compound; space group; system; functional; remark; result
Ti2SiGe; Cmmm; (010) surface, 8.6 Å film; DFT-PBE; doubtful: it includes the strain energy of another functional's geometry; surface energy 0.98 J/m²
tetragonal ordered Cu2Sb0.5As0.5; P4mm, tetragonal; substitutional phosphorus impurity at the arsenic site (P_As), 1 out of 4; optB88-vdW; -; density of states within about 0.4 eV of the Fermi level 0.311 states/eV per atom
tetragonal Cs2FCl; P4/mbm, tetragonal; -; SevenNet-l3i5 (machine-learned potential); -; volume 34.6 Å³ per atom
tetragonal Zr3GeO8; I-42m, tetragonal; substitutional niobium impurity at the zirconium site (Nb_Zr) (4-fold site), 1 out of 6; DFT-PBE; -; substitution energy 3.25 eV
orthorhombic Sr2CuO3; Immm, orthorhombic; -; DFT-PBE; -; density of states within about 0.2 eV of the Fermi level 0.122 states/eV per atom
monoclinic TiTaNbC3; Pm, monoclinic; neutral oxygen interstitial defect (O_i), relative to the pure elements, supercell of 24 atoms; DFT-r2SCAN; doubtful: it includes the strain energy of another functional's geometry; defect formation energy 2.54 eV
Al2Si2O7; -; (001) surface slab, ~9 Å thick, indexed on the ordered crystal's axes, outermost Al replaced by Ga; DFT-HSE06; -; calculated smallest direct gap 5.768 eV
monoclinic Ba3HfTi2O9; Cm, monoclinic; neutral oxygen vacancy defect (Vac_O) (site 1 of 6), simulation box of 30 atoms; DFT-PBEsol; doubtful: the moment doesn't fit the electron count, so bands are partly filled on this k-mesh; "net spin moment of the cell 0.783 μB; largest spin moment on one atom 0.116 μB"
CdH2O2; -; substitutional nitrogen impurity at the oxygen site (N_O) in a sheet, 1 out of 14; DFT-r2SCAN; doubtful; work function 3.68 eV
beta-Ga2O3; C2/m; (001) surface, 11.3 Å film; DFT-PBEsol; -; surface energy 1.22 J/m²
hexagonal ZrC; P63/mmc, hexagonal; -; DFT-PBEsol; -; "lattice constant a 3.860 Å; lattice constant c 4.673 Å"
pyrite-type HAlO2; -; -; DFT-PBEsol; -; "calculated widest gap near the Fermi level 5.420 eV; calculated gap between filled and empty levels 5.420 eV"
rock-salt MgS; Fm-3m; (001) surface, 10.4 Å film; DFT-r2SCAN; -; surface energy 0.49 J/m²
tetragonal InB2P2As; I-4m2, tetragonal; neutral lithium interstitial defect (Li_i), simulation box of 30 atoms; DFT-PBEsol; -; largest shift of a host atom 0.151 Å
r-BN; R3m; sheet, 2 layers; DFT (LDA); -; mean electron mass 0.50 electron masses
rhombohedral TiTaCN; R3m, rhombohedral; substitutional oxygen impurity at the nitrogen site (O_N), 1 out of 7; DFT-PBEsol; -; substitution energy -1.41 eV
CoCu; P-6m2; -; DFT-PBE; -; net moment 0.78 μB per atom
tetragonal FeCo2Ni; I-4m2, tetragonal; (100)-oriented surface, t_film = 5.2 Å; WC; doubtful: it includes the strain energy of another functional's geometry; surface energy 3.20 J/m²
cubic Mg2OsH6; Fm-3m, cubic; substitutional sodium impurity at the magnesium site (Na_Mg), 1 out of 8; DFT-PBEsol; -; "net spin moment of the cell 1 μB; largest spin moment on one atom 0.228 μB"
orthorhombic Co2Cu3; Immm, orthorhombic; (001)-oriented surface, t_film = 12.6 Å; EAM (force field); -; surface energy 2.32 J/m²
tetragonal MgCu2GeTe4; I-4, tetragonal; neutral lithium interstitial defect (Li_i), relative to the pure elements, supercell of 32 atoms; DFT-PBEsol; -; defect formation energy -0.86 eV
anti-NiAs-type NbN; -; (10-10)-oriented surface, t_film = 10.2 Å; DFT-r2SCAN; doubtful: it includes the strain energy of another functional's geometry; surface energy 2.35 J/m²
rhombohedral NiAl3; R-3m, rhombohedral; -; DFT-PBEsol; -; "density of states within about 0.2 eV of the Fermi level 0.323 states/eV per atom; mean Fermi velocity 6.667 10⁵ m/s"
orthorhombic FePI; Pmn21, orthorhombic; substitutional antimony impurity at the phosphorus site (Sb_P), 1 out of 8; DFT-PBEsol; -; "lattice constant a 3.552 Å; lattice constant b 5.153 Å; lattice constant c 5.887 Å; mean distance from the doped site to its 3 nearest neighbours 2.478 Å; change in volume per atom 3.390 %"